With DFT (PBEsol), we obtain for monoclinic K2PH2 (Cm) a magnetic moment of 0.0 μB/atom. With DFT (r2SCAN), we obtain for rhombohedral Y2Pt3Zn (R-3m) a magnetic moment of 0.0 μB/atom.